First-principles data

compound, symmetry, case, method, result
potassium scandium silver oxide KScAg₄O₄, "I4̄m2, #119", pressurized to 5 GPa, DFT-PBEsol, volume per atom 14.2 Å^3/atom
ordered Sn₀.₅Ge₀.₅C₃, "P4̄2m, #111", pressurized to 6 GPa, DFT-PBEsol, calculated energy band gap 0.66 eV